Computed values

Cu1 Rh2 [P-3m1] was studied in PBE, where its magnetic moment equals 0.00 Bohr magnetons per atom. Cs1 F4 Fe1 [P4/mbm] was studied in r²SCAN+rVV10, where its magnetic moment equals 0.00 Bohr magnetons per atom. Within r2SCAN, Be15 Hf6 Ni8 [Fm-3m] is found to have a magnetic moment of 0.00 Bohr magnetons per atom. Within PBE, Sn2Sb4Te5 [R-3m] is found to have a magnetic moment of 0.00 Bohr magnetons per atom. Within HSE06, cubic ZrO2 [Fm-3m] is found to have a magnetic moment of 0.00 Bohr magnetons per atom. Within r²SCAN+U, Cs1 Fe1 O4 Si1 [P63] is found to have a magnetic moment of 0.00 Bohr magnetons per atom. F3 Li1 Mn2 O2 [Cmcm] was studied in r²SCAN+U, where its magnetic moment equals 0.00 Bohr magnetons per atom. Ca4OCl6 [R3] was studied in PBE, where its magnetic moment equals 0.00 Bohr magnetons per atom.